Relaxed structures from a DFT study of the aqueous half-reaction [VF5(OH)]⁻ + e⁻ ⇌ [VF5(OH)]²⁻

They can include metastable forms and fragments. Learned potentials proposed many of the starting structures.

A dissolved species (5 F, 1 H, 1 O and 1 V atoms, charge -2, doublet), relaxed in B3LYP-D4 in a continuum of water:
8
pbc="F F F"
V 0.168 0.072 0.205
F -0.749 0.522 1.786
F 0.345 -1.659 0.794
F 1.858 0.423 1.069
F 1.046 -0.387 -1.402
F 0.181 1.839 -0.302
O -1.484 -0.264 -0.614
H -1.364 -0.546 -1.535

A dissolved species with 12 outer waters (5 F, 25 H, 13 O and 1 V atoms, charge -2, doublet), relaxed in B3LYP-D4 in a continuum of water:
44
pbc="F F F"
V 1.013 -0.89 0.542
F 0.466 0.593 1.624
F 1.445 -1.793 2.046
F 2.88 -0.194 0.59
F 1.611 -2.321 -0.51
F 0.873 0.199 -0.947
O -0.724 -1.429 0.4
H -0.94 -1.94 -0.422
O -1.358 0.429 3.636
H -0.672 0.404 2.935
H -2.091 0.931 3.217
O 4.834 -1.454 1.906
H 4.11 -0.991 1.423
H 5.65 -1.075 1.547
O 1.007 -2.354 -3.16
H 1.384 -1.507 -3.495
H 1.313 -2.392 -2.229
O -0.319 1.935 5.688
H -0.694 1.415 4.934
H -0.053 2.779 5.294
O -3.172 1.85 2.037
H -2.455 2.27 1.487
H -3.834 2.537 2.204
O 2.195 0.053 -3.905
H 2.743 -0.008 -4.702
H 2.837 0.178 -3.162
O -1.529 -2.503 -2.023
H -2.112 -1.733 -2.197
H -0.717 -2.363 -2.563
O -3.322 -0.56 0.653
H -2.372 -0.828 0.693
H -3.367 0.295 1.136
O -3.197 -0.24 -2.022
H -4.058 -0.135 -2.453
H -3.378 -0.318 -1.046
O -1.041 2.653 0.603
H -0.438 1.966 0.959
H -1.171 2.383 -0.338
O -1.169 1.656 -1.991
H -1.928 1.033 -2.065
H -0.413 1.087 -1.737
O 3.934 0.4 -1.793
H 3.526 0.169 -0.922
H 4.702 -0.187 -1.872

A dissolved species with 12 outer waters (5 F, 25 H, 13 O and 1 V atoms, charge -2, doublet), relaxed in B3LYP-D4 in a continuum of water:
44
pbc="F F F"
V -0.627 0.618 0.806
F -2.148 1.348 1.636
F -0.614 -0.818 1.94
F 0.46 1.533 2.132
F 0.914 -0.078 -0.014
F -0.417 2.138 -0.225
O -1.732 -0.183 -0.451
H -1.311 -0.553 -1.267
O 1.785 -0.467 -2.532
H 1.559 -0.245 -1.602
H 2.346 -1.274 -2.454
O -3.714 1.375 -1.66
H -4.466 1.441 -1.033
H -3.036 0.843 -1.187
O 3.3 -2.738 -2.044
H 3.533 -2.432 -1.127
H 4.147 -2.793 -2.512
O -0.804 -1.23 -2.837
H 0.154 -0.971 -2.848
H -1.214 -0.708 -3.543
O 2.194 2.657 -0.966
H 2.337 3.586 -0.731
H 1.272 2.467 -0.69
O 2.024 -1.777 2.551
H 1.104 -1.59 2.286
H 2.387 -0.881 2.754
O 4.049 1.031 0.247
H 3.393 1.616 -0.211
H 4.914 1.439 0.096
O -3.629 -1.962 0.312
H -4.229 -2.056 -0.443
H -2.926 -1.334 0
O 2.922 0.835 2.819
H 2.016 1.156 2.592
H 3.417 0.929 1.976
O 3.87 -1.763 0.418
H 3.174 -1.875 1.104
H 3.944 -0.789 0.307
O -4.491 0.061 2.018
H -3.648 0.563 1.961
H -4.301 -0.74 1.476
O -5.851 1.562 0.18
H -5.437 1.001 0.886
H -6.621 1.057 -0.121
